{"formula": "a free-standing (111) film of 3 cation layers cut from cubic (Fm-3m) HfO2", "case": "bare, held to its symmetry", "xc": "r²SCAN+rVV10", "remark": "not checked against measurements; keeps its phase only while its symmetry is held", "cation sublattice layer spacing L1–L2 (L1 at the surface, both faces averaged) [Å]": 2.872}
{"formula": "a free-standing (-111) film of 5 cation layers cut from monoclinic (P21/c) ZrO2", "case": "with 1 × (O replaced by 2 F) on each face per 44 Å² cell", "xc": "r²SCAN+rVV10", "remark": "not checked against measurements", "cation sublattice layer spacing L1–L2 (L1 at the surface, both faces averaged) [Å]": 3.143, "cation sublattice layer spacing L2–L3 (L1 at the surface, both faces averaged) [Å]": 3.162}